Formula & Space group & Theory & Result \\
\hline
MgCd2MoO6 & R3 & r2SCAN with spin-orbit coupling & VB-edge spin splitting Δ_v from r2SCAN 8 meV; Rashba parameter at the VBM (r2SCAN) 0.10 eV Å; single-axis spin fraction at the valence band edge in r²SCAN 100 %; r2SCAN overall share of valence-band-edge spins along a single axis 97 %; conduction-band-edge spin splitting calculated with r²SCAN 2 meV \\
Pb2WO5 & Cc, #9 & r2SCAN with spin-orbit coupling & VB-edge spin splitting Δ_v from r2SCAN 2 meV; conduction-band-edge spin splitting calculated with r²SCAN 155 meV; r²SCAN conduction-band-edge Rashba constant 0.62 eV Å; proportion of conduction band edge spin polarization along one axis, r2SCAN meta-GGA 67 %; overall single-axis fraction of the CBM spin texture (r2SCAN) 61 % \\
AuAlO2 & R-3m & r2SCAN with spin-orbit coupling & VB-edge spin splitting Δ_v from r2SCAN 0.000 meV; Rashba parameter at the VBM (r2SCAN) 0.00 eV Å; conduction-band-edge spin splitting calculated with r²SCAN 0.000 meV; r²SCAN conduction-band-edge Rashba constant 0.00 eV Å; valence-band-edge valley splitting calculated with r²SCAN 0.000 meV \\
Bi2Te3 & R3m, #160 & r2SCAN with spin-orbit coupling & VB-edge spin splitting Δ_v from r2SCAN 149 meV; conduction-band-edge spin splitting calculated with r²SCAN 464 meV; r²SCAN conduction-band-edge Rashba constant 0.03 eV Å; valence-band-edge valley splitting calculated with r²SCAN 0.000 meV \\